Computed values

crystal & symmetry & functional & result \\
\hline
tetragonal K2MgGeTe4 & I-42m, No. 121 & r2SCAN+rVV10 with independent particles and G0W0's gap, at long wavelengths & IPA birefringence Δn(0) in the static limit 0.200; static refractive index in the independent-particle approximation 2.45 \\
tetragonal Pd7InAs2 & I4/mmm, No. 139 & DFT-r2SCAN & magnetization M 0.00 μ_B/atom \\
tetragonal TaNbO4 & I41, No. 80 & DFT-HSE06 & computed E_g (direct) 1.50 eV \\
rhombohedral Cd2SeS & R3m, No. 160 & strained cells' levels (r2SCAN, without spin-orbit coupling) & deformation potential Ξ of the conduction band 4.1 eV \\
orthorhombic Sc3P2Te & Immm, No. 71 & DFT-r2SCAN & D_calc 4.29 g/cm³; signed distance to the hull of all other phases (positive above) 85 meV/atom; energy of cohesion 5.09 eV atom⁻¹; electronic density of states at the Fermi level N(E_F) 0.33 per eV per atom \\
Ti2SnO6 & P42/mnm & r2SCAN+rVV10 & D_calc 5.26 g/cm³; signed distance to the hull of all other phases (positive above) 35 meV/atom; energy of cohesion 6.25 eV atom⁻¹ \\
orthorhombic BaAg2SnS4 & I222, No. 23 & DD-RSH-CAM with spin-orbit coupling & computed DD-RSH-CAM minimum direct gap minus fundamental gap 0.64 eV \\
monoclinic GeVF5 & C2/c, No. 15 & r2SCAN+U & formation energy -2.73 eV atom⁻¹ \\
monoclinic Ti2VO5 & C2/c, No. 15 & r2SCAN+U, with PBEsol+U's ε∞ & total (electronic + ionic) dielectric constant 34.6 \\
orthorhombic Sr5Zn6 & Cmmm, No. 65 & DFT-r2SCAN & D_calc 4.22 g/cm³; signed distance to the hull of all other phases (positive above) 6 meV/atom; energy of cohesion 1.83 eV atom⁻¹; electronic density of states at the Fermi level N(E_F) 0.84 per eV per atom \\
monoclinic NaCaSiO3(OH) & P21, No. 4 & DFT-r2SCAN & bulk modulus B_0 88 GPa \\
tetragonal Y11Ge10 & I4/mmm, No. 139 & DFT-r2SCAN & formation energy -0.96 eV atom⁻¹ \\